Within r2SCAN+rVV10, Fe_Ge in β-molybdenum digermanide (1 in 18) is found to have a substitutional energy of 1.18 eV.
Within r2SCAN, a NiGeP3(0 1 0) slab in Cc (10.6 Å film) is found to have a calculated bandgap of 0.00 eV.
a La2RhSn4(1 1 0) slab in Amm2 (4.8 Å film) was studied in optB88-vdW (remark: doubtful: it includes the strain energy of another functional's geometry), where its surface energy equals 0.93 J/m2.
Within rMS-RPBEl, In2CdGeSe4 in I-42m (remark: doubtful: the gap is so narrow that the bands may be inverted) is found to have an average electron effective mass of 0.40 m_e.